DFT results

Formula & Case & Functional & Remark & Zinc-67 quadrupolar coupling C_Q [MHz] & Electric-field-gradient (EFG) asymmetry η \\
\hline
amorphous InGaZnO4 (cooled at 270 K/ps) & Zn atom (bonded to 4 O at 1.86 to 2.34 Å), defect-free, quenched sample 8 & DFT-r2SCAN & such values missed their lab check; a learned potential made the glass & 43.1 & 0.42 \\